First-principles data

atomic H adsorbed on hydroxylated monoclinic ZrO2(-111), with 2.3 terminal OH, 2.3 bridging OH and 2.3 H2O per nm² (adsorbate loading of 0.75 per nm²) was studied in r²SCAN+rVV10 (remark: not checked against measurements), where its adsorption energy E_ads (negative = exothermic) equals -0.88 eV and its ΔE_ads relative to ½ H2(g) equals 1.45 eV. An O atom (in C6H20HfN3O3Zr; bonded to Zr and Hf) of the adsorbed product of the step Zr-O-H* + Hf(NMe2)4 → Zr-O-Hf(NMe2)3* + HNMe2 (earlier: ZrCl4 binds at O-H and loses Cl as HCl, then H2O replaces the grafted group's Cl with OH, releasing HCl (three times)) on (101) surface of α-cristobalite SiO2 with a single-silanol density of 4.9 nm⁻² (coverage = 0.61/nm2) was studied in r²SCAN+rVV10 (remark: the product may have lower forms), where its length of the O–Zr bond equals 1.92 angstrom, its length of the O–Hf bond equals 2.02 angstrom and its height above the topmost non-hydrogen atom of the adsorbate-free surface equals 1.9 angstrom. Within rev-vdW-DF2, the reaction Mo(CH2CHCH2)2* → Mo(CH2CHCH2)(CH2CHCH)* + H* on Mo(110) (remark: this method missed its lab check) is found to have an E_TS − E_IS, with the adsorbed reactant as initial state of 0.62 eV. the second transition state in the aqueous cleavage of the Zr-N bond of ZrF3-NHZr(OH)3 (a cluster model of the oxidised surface of a nitride of Zr) by H2O2 (keeping its O-O bond) (3 further explicit waters, etchant at 1 mol/L, a path on which the metal first binds the new group; at this point: H transfer) was studied in ωB97M-V/SMD//B3LYP-D4, where its WBI of the Zr–N bond to the leaving group equals 0.41, its charge of the central Zr in Knizia's intrinsic atomic orbital scheme equals 1.84 e and its intrinsic atomic orbital (IAO) charge of the departing nitrogen equals -0.97 e. A Ga atom (neighbours O at 1.88, 1.89, 1.92, 1.95 and 2.00 Å; nearest metal In at 2.90 Å) in InGaZnO4 in a low-density amorphous state at 5.53 g/cm³ (defect-free, melt-quenched sample 3) was studied in HSE06 ΔSCF on r²SCAN geometries (remark: not checked against measurements; a learned potential made the glass), where its ΔE_B(Ga 2p) with respect to the pristine-film Ga average equals 0.14 eV. gaseous IrCp(C4H6)⁺ (doublet, cation of: (butadiene)(cyclopentadienyl)iridium) was studied in ωB97X-D3(BJ), where its zero-point vibrational energy (ZPVE) equals 4.774 eV. yttrium-doped ZrO2, antipolar orthorhombic phase (Pbca), 6.25% of cation sites doped, 1.56% of oxygen sites vacant as compensation (fully relaxed, single Zr30Y2O63 SQS) was studied in PBEsol, where its shortest pseudocubic lattice parameter equals 5.039 angstrom, its intermediate pseudo-cubic cell parameter equals 5.100 angstrom and its largest pseudocubic lattice parameter equals 5.258 angstrom. polar Pca2₁ Hf0.5Zr0.5O2 containing Mn on 3.12% of cation sites together with compensating O-site vacancies on 1.56% of O sites (fully relaxed, single Zr16Hf15MnO63 SQS) was studied in HSE06 (remark: not checked against measurements), where its calculated E_gap (counting any defect levels) equals 3.81 eV. An inhibitor layer of 1,2-ethanedithiol (bound by ethanedithiol + NH2* → C2H5S2* + NH3) on a-Si3N4 with 4.3 NH2/nm² and 4.3 NH/nm² (0.9 molecules per nm² in a 1.16 nm² surface cell) was studied in r²SCAN+rVV10 (remark: one patch of a glass that a learned potential made; the slab has a lower form; this layer may not form), where its E_HOMO − E_vac of the slab equals -4.92 eV and its lowest unoccupied state of the slab, referenced to vacuum equals -0.95 eV. the aqueous conversion of [NbO(C3H2O4)(OH)(H2O)2] (distorted octahedral, singlet, ligand bound by 2 carboxyl O) to [NbO(C3H3O4)(OH)2(H2O)] (octahedral, singlet, ligand bound by 2 carboxyl O, protonated at carboxyl O) (balanced by liquid water; ligand, in any protonation state: malonate) was studied in r²SCAN-D4/SMD//B3LYP-D4 with no outer waters (remark: not checked against measurements), where its ΔG⦵ at 25 °C equals 0.2 kJ/mol. Within r²SCAN+rVV10, single Ag atom on free-standing ML 1H-WSe2 with one empty Se column (relaxed adsorbed position, 79 atoms per periodic cell of the sheet) is found to have a HOMO energy relative to the vacuum level on the atom's side of -4.42 eV and a lowest unoccupied level relative to vacuum on the atom side of -3.98 eV. Within rev-vdW-DF2, the reaction Ir(C2H4)2* → Ir(C2H4)* + C2H4* on Ir(211) is found to have an Ir–C distance in the transition state, breaking bond of 2.31 angstrom, a modulus of the imaginary harmonic frequency of the transition structure on a rigid slab of 138 cm^-1, a net adsorbate charge at the transition state from Bader analysis of -0.03 e and a zero-point energy correction to the forward activation energy of -0.01 eV. an O vacancy near the interface of amorphous ZrO2 on amorphous Al2O3 (4.2 Å into the amorphous Al2O3 from interface 2, at a site bonded to 3 Al, Fermi level at the VBM of amorphous ZrO2, against O2 molecules) was studied in HISS (remark: one site in one model; not checked against measurements), where its formation energy, charge state +1 equals 2.60 eV and its formation energy, charge state 0 equals 6.73 eV. The reaction Si-CH3 + H2 → Si-H + CH4 of one molecule with one Si-CH3 bond in organosilicate glass (SiCOH) with one methyl group to each Si (modelled as Si22C22O33H66) (mean over 3 typical bonds) was studied in PBE0-D3(BJ) on r²SCAN+rVV10 geometries (remark: barely checked against measurements; the glass is a bond-switching model; probably about 0.2 eV too low, to judge by coupled cluster on molecules), where its barrier height ΔE‡ relative to the infinitely separated molecule and glass equals 3.04 eV and its activation energy E_a from the lowest-energy pre-reaction state at the bond equals 3.09 eV. gaseous ZnMe(hfac) (name: (hexafluoroacetylacetonato)(methyl)zinc) was studied in ωB97M-V without VV10//ωB97X-D3(BJ) (remark: not checked against measurements), where its rotationally averaged electronic polarisability in the static limit equals 16.5 Å³. substitutional C at the O site in amorphous Al<sub>2</sub>O<sub>3</sub> between two Mo(110) electrodes (in the interfacial atomic layer of the electrode at interface 1, 1 Al and 3 Mo nearest neighbours, areal density 8.9×10¹³ cm⁻²) was studied in HSE06 (remark: one site in one model; the defect moves or rebonds away from this site; another form of the defect shifts it differently; only its sign was checked against measurements), where its electron injection barrier shift (positive = EWF increase) equals 0.04 eV.